| formula | case | method | gain in potential energy (at 16.24 fs) [eV] | gain in potential energy (at 33.82 fs) [eV] | gain in potential energy (at 57.56 fs) [eV] | gain in potential energy (at 82.61 fs) [eV] | gain in potential energy (at 109.41 fs) [eV] | gain in potential energy (at 145.13 fs) [eV] |
|---|---|---|---|---|---|---|---|---|
| initially bare Ge(100), with buckled dimers (p(2×2)), then modified (added Cl: 3.1 per nm²) | recoil ejection of GeCl from the surface, kick along the outward normal to the group GeCl as a whole, which has 3 Ge-Ge bonds to the surface and whose Ge lies 2.03 Å below the highest atom, 1.28 nm² cell at 0 K, one trajectory after a recoil of 6.1 eV | r²SCAN molecular dynamics | 0.74 | 2.15 | 3.14 | 3.55 | 3.90 | 4.30 |